With r2SCAN meta-GGA, we obtain for Sc2WN4 in Fmm2, no. 42 a total magnetic moment per atom of 0.0 Bohr magnetons per atom.